{"formula": "ordered Mg₀.₅Zn₀.₅O", "sg": "R3̄m, No. 166", "case": "zinc vacancy", "xc": "r²SCAN with HSE06 band edges", "ε(-/2-) − E_v [eV]": 1.05, "E_c − ε(-/2-) [eV]": 3.42}
{"formula": "sulvanite-type Cu₃NbSe₄", "case": "(1 0 0) slab, half a layer of Cu termination above 2 Se", "xc": "r2SCAN", "γ_surf [J m⁻²]": 0.46}
{"formula": "Bi₆ZnO₇(PO₄)₂", "sg": "C2, No. 5", "case": "zinc self-interstitial", "xc": "HSE06", "remark": "further charges may be stable", "ε(2+/0) − E_v [eV]": 2.83, "E_c − ε(2+/0) [eV]": 1.23}
{"formula": "Cu2AlBSe4", "sg": "I-4", "case": "interstitial H, in the growth that favours it most", "xc": "r²SCAN with HSE06 band edges", "formation energy in the +1 charge state with the Fermi level at the valence band maximum [eV]": 1.23, "formation energy in the 0 charge state with the Fermi level at the valence band maximum [eV]": 2.00, "formation energy in the -1 charge state with the Fermi level at the valence band maximum [eV]": 2.47}
{"formula": "SrMnO(BO₃)", "sg": "Pnma, No. 62", "case": "(1 0 0) slab, O termination above B", "xc": "r²SCAN+U", "Mn magnetic moment (topmost sites, within atomic spheres) [Bohr magnetons]": 3.23}
{"formula": "type-II clathrate Ge", "sg": "Fd-3m", "case": "interstitial H, in the growth that favours it most", "xc": "r²SCAN with HSE06 band edges", "remark": "further charges may be stable", "formation energy in the +1 charge state with the Fermi level at the valence band maximum [eV]": 0.95, "formation energy in the 0 charge state with the Fermi level at the valence band maximum [eV]": 2.31, "formation energy in the -1 charge state with the Fermi level at the valence band maximum [eV]": 3.49}
{"formula": "ZrPtSi", "sg": "Pnma, No. 62", "case": "(1 0 0) slab, Zr termination above Pt", "xc": "r2SCAN", "displacement of surface zirconium atoms away from the middle of the slab [angstrom]": -0.23}
{"formula": "EuUI₆", "sg": "C2/c, No. 15", "case": "(1 1 0) slab, I termination above Eu", "xc": "r²SCAN+rVV10", "displacement of surface iodine atoms away from the middle of the slab [angstrom]": 0.12}
{"formula": "V₃Si₀.₂₅Sb₀.₇₅", "sg": "Pm3̄n, No. 223", "case": "disordered solid solution", "xc": "r2SCAN", "mixing energy [meV atom⁻¹]": 7.1, "Ω (regular solution model) [eV per shared site]": 0.151, "net spin magnetic moment per atom [μB/atom]": 0.00, "density ρ [g/cm³]": 7.30, "relative excess volume V^E/V_Vegard [%]": 0.3}
{"formula": "Pt₁.₅Sc₁.₅In", "sg": "Pm, No. 6", "case": "disordered solid solution", "xc": "r2SCAN", "remark": "The cell didn't keep the structure that is given, since its atoms moved up to 3.9 Å from their sites and it was strained by 8%, so its values are those of a distorted form", "formation energy from the elements [eV per atom]": -0.86}
{"formula": "Ba₂NbWO₆", "sg": "Fm3̄m, No. 225", "case": "(1 1 0) slab, half a layer of O termination above Ba₂NbWO₂", "xc": "r²SCAN+U", "W magnetic moment (topmost sites, within atomic spheres) [Bohr magnetons]": 0.94}
{"formula": "MnFeB2", "sg": "Amm2", "case": "(111) surface, ending in B over Fe", "xc": "r2SCAN", "work function φ [eV]": 5.03}
{"formula": "Eu3InO", "sg": "Pm-3m", "case": "dilute As solute", "xc": "r²SCAN+rVV10", "remark": "it replaces In", "solution energy at the solubility limit [eV]": 0.26, "volume difference relative to the pure host [Å³ per solute atom]": -10.9, "magnetic moment m of the solute [Bohr magnetons]": -0.2}
{"formula": "AgCuGa₂O₄", "sg": "P6̄m2, No. 187", "case": "antisite gallium on the copper sublattice", "xc": "r²SCAN with HSE06 band edges", "remark": "further charges may be stable", "spectral width of the emission at T = 300 K (e⁻ capture, initial q = +2) [eV]": 0.35}
{"formula": "Mg₂GeSiN₄", "sg": "Pmn2₁, No. 31", "case": "neutral magnesium vacancy, μ_Mg at the Mg-rich limit", "xc": "r2SCAN", "unrelaxed formation energy E_f [eV]": 6.93, "total moment difference (final − initial) [Bohr magnetons]": 2}
{"formula": "CaLaPdZn", "sg": "Amm2, No. 38", "case": "(1 0 0) slab, LaZn termination above CaPd and, on the other side, CaPd termination above LaZn", "xc": "r2SCAN", "γ_avg [J m⁻²]": 0.88, "azimuthally averaged mean surface stress (tensile > 0) [N/m]": 0.9}
{"formula": "K₃BS₃", "sg": "P2₁/c, No. 14", "case": "neutral sulfur vacancy, lattice site 4e, (x, y, z) = (0.35, 0.19, 0.9), at the S-rich chemical potential", "xc": "r²SCAN+rVV10", "defect formation enthalpy ΔH_f [eV]": 4.21}
{"formula": "SmSF", "sg": "P4/nmm, No. 129", "case": "(0 0 1) slab, S termination above Sm, from the bulk band edges", "xc": "HSE06", "remark": "4f levels left out", "IP [eV]": 7.11}
{"formula": "TiO2", "case": "La migration by the vacancy mechanism, anatase, on Ti's site, paired with a vacancy of Ti, charge -5", "xc": "RPA+ on HSE06's orbitals", "remark": "this method missed its lab check", "E_mig for diffusion along [1 0 0] [eV]": 2.27}
{"formula": "Y₈CoIn₃", "sg": "P6₃mc, No. 186", "case": "(0001) slab, 3 Y termination above Y", "xc": "r2SCAN", "work function φ [eV]": 3.04}
{"formula": "Na2BaMg(PO4)2", "sg": "P-3", "case": "(10-10) surface, ending in half a plane of BaMg over O, from the bulk band edges", "xc": "r2SCAN", "electron affinity [eV]": -1.00}
{"formula": "Al₂GeSe", "sg": "I4̄2d, No. 122", "case": "selenium vacancy", "xc": "HSE06", "remark": "further charges may be stable", "ε(2+/0) − E_v [eV]": 0.65, "E_c − ε(2+/0) [eV]": 1.16, "ε(0/2-) − E_v [eV]": 1.32, "E_c − ε(0/2-) [eV]": 0.49}
{"formula": "Ba₃ThSe₅S₂", "sg": "Imm2, No. 44", "case": "selenium vacancy, Wyckoff position 4d (0, 0.4, 0.62), growth conditions most favorable for the defect", "xc": "r²SCAN+rVV10 with HSE06 band edges", "remark": "further charges may be stable", "formation energy in the 0 charge state with the Fermi level at the valence band maximum [eV]": 0.64}
{"formula": "SbSiSe₃", "sg": "R3̄, No. 148", "case": "neutral antimony vacancy, μ_Sb at the Sb-rich limit", "xc": "r²SCAN+rVV10", "defect formation enthalpy ΔH_f [eV]": 0.69}
{"formula": "ZrIrSi", "sg": "Pnma, No. 62", "case": "(1 0 1) slab, ZrSi termination above Zr", "xc": "r2SCAN", "work function φ [eV]": 3.67}
{"formula": "Sb₂Se₃", "sg": "R3̄c, No. 167", "case": "(0001) slab, Sb termination above 3 Se", "xc": "r²SCAN+rVV10", "γ_surf [J m⁻²]": 0.31}
{"formula": "alpha-Al₂O₃", "case": "pair made of a substitutional magnesium impurity at the aluminum site and an aluminum vacancy", "xc": "PBE0", "remark": "Mg_Al–v_Al(-4) may not be converged; Mg_Al–v_Al can rearrange into a lower defect; v_Al can rearrange into a lower defect", "E_bind for (Mg_Al-V_Al)⁴⁻ formed from Mg_Al⁻ + V_Al³⁻ (> 0 is attractive) [eV]": -1.12}
{"formula": "Pd₃S", "sg": "Cmcm, No. 63", "case": "(0 0 1) slab, half a layer of Pd termination above Pd₂S", "xc": "r2SCAN", "displacement of surface palladium atoms away from the middle of the slab [angstrom]": -0.26}
{"formula": "BaMg2Sb2", "sg": "P-3m1", "case": "(10-10) surface, ending in half a plane of Ba over MgSb, from the bulk band edges", "xc": "HSE06", "electron affinity [eV]": 1.81}
{"formula": "clinopyroxene CaZnGe₂O₆", "sg": "C2/c, No. 15", "case": "substitutional nitrogen impurity at the oxygen site, crystallographic site 8f, atomic coordinates (0.14, 0.03, 0.02)", "xc": "HSE06", "ε(3+/2+) − E_v [eV]": 0.13, "E_c − ε(3+/2+) [eV]": 4.37, "acceptor ionization energy (0/-) [eV]": 1.71, "E_c − ε(0/-) [eV]": 2.79}
{"formula": "α-Y₂TiO₅", "case": "neutral titanium vacancy, μ_Ti at the Ti-rich limit", "xc": "r2SCAN", "total moment difference (final − initial) [Bohr magnetons]": 0.0}
{"formula": "Cu6Zn3Sn3Se4S8", "sg": "Cm", "case": "Al on Zn's site, site 2a at 0.18 0 0.84", "xc": "DD-RSH-CAM", "ε(+/0) − E_v [eV]": 1.21, "donor ionization energy (+/0) [eV]": 0.01}